Q: What does PBEsol give for a (110) slab of MgAgAs-type LuAuSn (slab thickness = 11.6 Å)?
A: The specific surface energy is 1.4 J/m2.

Task: estimate the r2SCAN+D3(BJ) result for the (11-20) surface of In3Ga2P3As2 in R3m (8.2 Å film) (remark: doubtful: it includes the strain energy of another functional's geometry).
Answer: specific surface energy 0.8 J/m2

Q: What does PET-OMat-S (machine-learned potential) give for a (010) slab of TiCoNi2Si2 in Pmc2_1 (slab thickness = 20.5 Å)?
A: The specific surface energy is 2.1 J/m2.

Task: estimate the PBEsol result for a (110) slab of rock-salt silver chloride (slab thickness = 3.8 Å).
Answer: specific surface energy 0.3 J/m2

When MgO (Fm-3m) is measured, the mean surface energy is 1 J/m² (298 K, in vacuum).
Task: estimate the PBEsol result for a (110) slab of rock-salt magnesium oxide (slab thickness = 4.5 Å).
Answer: specific surface energy 2.5 J/m2

Task: estimate the r2SCAN result for a (001) slab of lacunar spinel Mo4GaS8 in F-43m (slab thickness = 14.7 Å) (remark: doubtful: it includes the strain energy of another functional's geometry).
Answer: specific surface energy 0.5 J/m2

In the lab, Zr (α (hcp), P63/mmc) shows a mean surface energy of 1.9 J/m².
Task: estimate the vdW-DF-cx result for a (0001) slab of omega-phase zirconium (slab thickness = 14.5 Å) (remark: doubtful: it includes the strain energy of another functional's geometry).
Answer: specific surface energy 2.5 J/m2

Task: estimate the LDA result for a (11-20) slab of AgGaNBr in R3m (slab thickness = 10.0 Å) (remark: doubtful: it includes the strain energy of another functional's geometry).
Answer: specific surface energy 0.5 J/m2

Task: estimate the PET-OMat-S (machine-learned potential) result for the (11-20) surface of InGaAsSb in R3m (4.4 Å film).
Answer: specific surface energy 0.3 J/m2

Task: estimate the PBE result for a (100) slab of WVO4 in Cmmm (slab thickness = 6.6 Å).
Answer: specific surface energy 0.7 J/m2

Task: estimate the SevenNet-l3i5 (machine-learned potential) result for the (010) surface of Co4SiGe3 in Cm (5.5 Å film).
Answer: specific surface energy 1.5 J/m2

Task: estimate the r2SCAN result for a (100) slab of BaSrF4 in P4/nmm (slab thickness = 4.2 Å).
Answer: specific surface energy 0.5 J/m2

Q: What does PET-MAD-S 1.6 (machine-learned potential) give for a (110) slab of barium disilicide (BaSi2) in I4_1/amd (slab thickness = 5.0 Å)?
A: The specific surface energy is 0.6 J/m2.

Q: What does LDA give for a (11-20) slab of TiCu in P-6m2 (slab thickness = 4.0 Å) (remark: doubtful: it includes the strain energy of another functional's geometry)?
A: The specific surface energy is 2.2 J/m2.

Task: estimate the PBE result for the (010) surface of GeSi2N4 in P21/m (6.0 Å film).
Answer: specific surface energy 2.3 J/m2

Q: What does MACE-MPA-0 (machine-learned potential) give for the (110) surface of LuTiN2 in P4/mmm (6.7 Å film)?
A: The specific surface energy is 1.2 J/m2.